Task: estimate the r²SCAN+rVV10 result for Hf2TiC2 [Fddd, orthorhombic].
Answer: net magnetic moment μ 0.00 μB per atom